Computed values

r²SCAN+rVV10 run on Li5Al6H4 (space group P-3m1) finished: atomic volume = 11.8 Å3/atom
r²SCAN run on MgPdPb (space group F-43m, #216) finished: lowest of the three principal plasma energies = 7.05 eV, flat-surface solar absorptance = 26 %, negative of the ratio of the real to the imaginary part of the permittivity at 633 nm = 2.98, reflectance (633 nm) = 84 %, visible light transmission (VLT) at 10 nm film thickness = 65 %
r²SCAN, of the electrons alone, at long wavelengths run on rhombohedral perovskite CsGeCl3 finished: double refraction = 0.048, index of refraction = 1.978
isotropic Eliashberg theory in PBEsol run on SrLa4Cd2 (space group I4/mmm, #139) finished: superconducting critical temperature Tc from the isotropic Eliashberg equations = 5.6 K
r²SCAN run on Ra3Mg2Hg (space group P-3m1, #164) finished: atomic volume = 43.3 Å3/atom
r²SCAN run on HF (space group Cmc21, #36) finished: formation enthalpy = -1.63 eV atom⁻¹
LDA run on Sc2(SCN)4S (space group C2/m, #12) finished: mass density = 2.12 g/cm³
r²SCAN+rVV10, from the Fermi surface run on Hf2BCl2 (space group R-3m, #166) finished: mean free-carrier plasma frequency ωpl = 4.01 eV